Calculated properties

## AlN, complex formed by aluminum-site silicon and the nitrogen vacancy, charge -1, spin 1/2, about Cs symmetry, nucleus: Al with 3 N at 1.93 to 1.95 Å, 2.71 Å from the atom with the most spin, mean of 2 alike
HSE results
remark: the isotropic part lacks core polarization
isotropic component of the aluminum-27 hyperfine interaction: 314 MHz
b(²⁷Al) = (A∥ − A_iso)/2: 18.8 MHz